Sr₄P₂Te in Fd-3m | r²SCAN+rVV10 | mean Sr on-site force constant 74 N/m | mean P on-site force constant 87 N/m | mean Te on-site force constant 59 N/m
FeON in I4/mmm | r2SCAN meta-GGA | mean Fe on-site force constant 175 N/m | mean O on-site force constant 141 N/m | mean N on-site force constant 611 N/m
Pd₄Nb₅P₄ in I4/m | r2SCAN meta-GGA | mean Nb on-site force constant 179 N/m | mean Pd on-site force constant 155 N/m | mean P on-site force constant 196 N/m
Ta5W3 in P4/mmm | r2SCAN meta-GGA | mean Ta on-site force constant 224 N/m | mean W on-site force constant 240 N/m
MnMgTe₂ in P-4m2 | r²SCAN+rVV10 | mean Mg on-site force constant 81 N/m | mean Mn on-site force constant 90 N/m | mean Te on-site force constant 98 N/m
GaRhCoMn in F-43m | r2SCAN meta-GGA | mean Mn on-site force constant 164 N/m | mean Co on-site force constant 130 N/m | mean Rh on-site force constant 183 N/m | mean Ga on-site force constant 143 N/m
KCaVO4 in Cmcm | r2SCAN meta-GGA | mean K on-site force constant 65 N/m | mean Ca on-site force constant 105 N/m | mean V on-site force constant 818 N/m | mean O on-site force constant 226 N/m
CuSeF in C2/m | r²SCAN+rVV10 | mean Cu on-site force constant 119 N/m | mean Se on-site force constant 130 N/m | mean F on-site force constant 68 N/m
Co₂ZnTe₄ in Fd-3m | r2SCAN meta-GGA | mean Zn on-site force constant 80 N/m | mean Co on-site force constant 178 N/m | mean Te on-site force constant 143 N/m
Mg5SeS4 in I4/mmm | r2SCAN meta-GGA | mean Mg on-site force constant 76 N/m | mean Se on-site force constant 117 N/m | mean S on-site force constant 100 N/m
Aurivillius-phase calcium bismuth tantalate in Cmc2₁ | r2SCAN meta-GGA | mean Ca on-site force constant 126 N/m | mean Bi on-site force constant 189 N/m | mean Ta on-site force constant 510 N/m | mean O on-site force constant 198 N/m
AuGeP in C2 | r2SCAN meta-GGA | mean Au on-site force constant 175 N/m | mean Ge on-site force constant 189 N/m | mean P on-site force constant 214 N/m
Sr₄P₂O in Cmce | r²SCAN+rVV10 | mean Sr on-site force constant 86 N/m | mean P on-site force constant 70 N/m | mean O on-site force constant 118 N/m
Zn₂La in Imma | r2SCAN meta-GGA | mean La on-site force constant 70 N/m | mean Zn on-site force constant 62 N/m
γ-InSe in R3m | r²SCAN+rVV10 | mean In on-site force constant 128 N/m | mean Se on-site force constant 112 N/m
KMnCl₃·2H₂O in P-1 | r²SCAN+U | mean K on-site force constant 26 N/m | mean Mn on-site force constant 111 N/m | mean O on-site force constant 564 N/m | mean H on-site force constant 266 N/m | mean Cl on-site force constant 51 N/m
Ba₃Sb₂S₇ in C2/c | r²SCAN+rVV10 | mean Ba on-site force constant 72 N/m | mean Sb on-site force constant 164 N/m | mean S on-site force constant 103 N/m
VCaLiF₆ in P312 | r²SCAN+U | mean Li on-site force constant 53 N/m | mean Ca on-site force constant 141 N/m | mean V on-site force constant 427 N/m | mean F on-site force constant 110 N/m
MoInMg₂O₆ in P1 | r²SCAN+U | mean Mg on-site force constant 166 N/m | mean In on-site force constant 271 N/m | mean Mo on-site force constant 515 N/m | mean O on-site force constant 207 N/m
ScLaS₃ in Pnma | r2SCAN meta-GGA | mean La on-site force constant 97 N/m | mean Sc on-site force constant 140 N/m | mean S on-site force constant 106 N/m
normal spinel lithium zinc chloride | r2SCAN meta-GGA | mean Li on-site force constant 25 N/m | mean Zn on-site force constant 116 N/m | mean Cl on-site force constant 69 N/m
Cu₂La₂O₂SeS in P4mm | r2SCAN meta-GGA | mean La on-site force constant 186 N/m | mean Cu on-site force constant 34 N/m | mean O on-site force constant 145 N/m | mean Se on-site force constant 97 N/m | mean S on-site force constant 96 N/m
Y₄C₇ in P2₁/c | r2SCAN meta-GGA | mean Y on-site force constant 166 N/m | mean C on-site force constant 412 N/m
RhBa₂OF₆ in Cc | r2SCAN meta-GGA | mean Ba on-site force constant 99 N/m | mean Rh on-site force constant 621 N/m | mean O on-site force constant 227 N/m | mean F on-site force constant 100 N/m
SiO₂ (silicon(IV) oxide) in R-3 | r2SCAN meta-GGA | mean Si on-site force constant 801 N/m | mean O on-site force constant 423 N/m
hexagonal FeNaCs₂F₆ | r²SCAN+U | mean Cs on-site force constant 39 N/m | mean Na on-site force constant 64 N/m | mean Fe on-site force constant 336 N/m | mean F on-site force constant 90 N/m
Ba7Al(BO3)6 in R-3 | r2SCAN meta-GGA | mean Ba on-site force constant 88 N/m | mean Al on-site force constant 205 N/m | mean B on-site force constant 559 N/m | mean O on-site force constant 269 N/m
RbTbS2 in R-3m | r²SCAN+rVV10 | mean Rb on-site force constant 40 N/m | mean Tb on-site force constant 135 N/m | mean S on-site force constant 96 N/m
EuI₂ (europous iodide) in Pnma | r²SCAN+rVV10 | mean Eu on-site force constant 60 N/m | mean I on-site force constant 46 N/m
Ba2CaFeO6 in Fm-3m | r²SCAN+U | mean Ba on-site force constant 74 N/m | mean Ca on-site force constant 151 N/m | mean Fe on-site force constant 310 N/m | mean O on-site force constant 139 N/m
CoNa₂S₂ in Ibam | r2SCAN meta-GGA | mean Na on-site force constant 32 N/m | mean Co on-site force constant 133 N/m | mean S on-site force constant 99 N/m
SrBaF₄ in I4₁/amd | r2SCAN meta-GGA | mean Ba on-site force constant 129 N/m | mean Sr on-site force constant 116 N/m | mean F on-site force constant 64 N/m